DFT results

Hf2PdAl3 intermetallic in P63/mmc, no. 194; r²SCAN; formation energy: -0.7 eV atom⁻¹
Ag2BeGeSe4 in I-4; HSE06; net magnetization: 0.0 Bohr magnetons per atom
potassium hafnium oxide (K4Hf5O12) in P-3m1, no. 164, (10-11) surface plane; r2SCAN+rVV10; IP: 4.9 eV
Bi2Te3 in C2/m; HSE06; computed minimum direct band gap: 0.68 eV [measured: Bi2Te3 (R-3m): smallest direct gap = 0.18 eV]
Cl1 Hg27 S26 in F-43m, no. 216; HSE06; V/N: 26 Å³ per atom
nickel indium telluride (Ni6InTe2) in I-4m2, no. 119, (001) surface plane, sites: 2; RPA, on RPBE's structures; E_ads^RPA(CO): -0.03 eV
Cs1 K2 O8 P2 Sc1 in P-3m1, no. 164; the study of doping limits (r2SCAN, against HSE06's band edges); p-type doping limit relative to the valence band maximum: 0.44 eV
magnesium indium telluride (MgIn2Te4) in I-4, no. 82, neutral In-site vacancy, In-rich; r²SCAN; E_f: 2.7 eV
tantalum vanadium boride (TaVB4) in P6/mmm, no. 191; r2SCAN+rVV10; net magnetization: 0.0 Bohr magnetons per atom
barium zinc tungsten oxide (Ba2ZnWO6) in Fm-3m, no. 225, (110) surface plane; r²SCAN; E_surf: 1.0 J/m2
Na6PdPb2 intermetallic in R-3m, no. 166; r²SCAN; ρ: 4.31 g/cm³; atomization energy per atom: 2.00 eV atom⁻¹; density of states at the Fermi energy: 0.412 per eV per atom
NbMoB in Cmcm; RPBE (remark: +2.87 eV and +1.42 eV on other faces); ΔE_C* − ΔE_O* (RPBE): 2.968 eV
ThZr2Fe9 in R-3m, (0001) surface; r²SCAN; E_surf: 2.0 J/m2
titanium zinc nitride (Ti2ZnN) in Cmcm, no. 63, (001) surface plane; r²SCAN; E_surf: 1.8 J/m2
tantalum rhodium phosphide (TaRhP) in Pnma, no. 62, (210) surface plane; r²SCAN; work function: 4.5 eV
Br3 Te2 Y4 in P-3m1, no. 164; optB86b-vdW; ρ: 5.42 g/cm³; signed distance to the hull of all other phases (positive above): 158 meV atom⁻¹; density of states at the Fermi energy: 0.65 per eV per atom
SiS in Cmc21; r2SCAN+D4; energy barrier for interlayer sliding: 3.94 meV/Å²
bismuth scandium oxide (Bi15ScO24) in Pm, no. 6; r²SCAN; net magnetization: 0.0 Bohr magnetons per atom
ordered CdTe0.5Se0.5 in P-4m2, no. 115; HSE06; computed minimum direct band gap: 1.36 eV; computed band gap including spin-orbit coupling: 1.11 eV
Nd6Pd13Zn4 intermetallic in Im-3m, no. 229; r²SCAN; formation energy: -0.8 eV atom⁻¹
full-Heusler Co2MnSi, (110) surface plane; r²SCAN; E_surf: 2.4 J/m2
Ti2Ga3Al in Cmmm; r²SCAN; ρ: 5.96 g/cm³; signed distance to the hull of all other phases (positive above): 5 meV atom⁻¹; atomization energy per atom: 4.06 eV atom⁻¹; density of states at the Fermi energy: 0.36 per eV per atom
CaSb2Te4 in R-3m; HSE06; formation energy: -0.6 eV atom⁻¹
Ba2Hg intermetallic in I4/mmm, no. 139; r2SCAN+rVV10; shear modulus μ: 10 GPa; modulus of elasticity: 24 GPa
Be1 Mg1 P4 Si2 in I-4, no. 82; r²SCAN; V/N: 19 Å³ per atom
sodium platinum selenide (Na2PtSe2) in Cmc21, no. 36, (001) surface plane; r2SCAN+rVV10; E_surf: 0.3 J/m2
V5Si3N in P63/mcm, neutral N vacancy; r2SCAN with the RPA's correction; formation energy of a neutral N vacancy including the random phase approximation correction: 0.90 eV
Ag2 Hg1 S3 Se1 Sn1 in Cm, no. 8; a search for surface states (r2SCAN+rVV10) (remark: may differ on a face or cut of like energy; a learned potential puts a cut that couldn't be used 0.07 J/m² lower; a narrow gap among heavy atoms, without spin-orbit coupling); surface band gap (semilocal DFT): 0.19 eV
calcium ferrite-type CaAl2O4 in Pnma, no. 62; G0W0@r2SCAN; computed Eg^G₀W₀: 8.39 eV
Sr2HfO4 in P42/ncm, Y on Hf's site; the study of a defect (r2SCAN, along one configuration coordinate); full width at half height of the defect luminescence band at 300 K: 0.61 eV; defect electron-phonon coupling strength (Huang-Rhys S): 23.8
Sc2Ag2Zn15 intermetallic in R-3m, no. 166, neutral Zn-site vacancy, Zn-rich; r²SCAN; E_f: 0.8 eV
TiFe2Co5 in Pbam; r²SCAN; formation energy: -0.1 eV atom⁻¹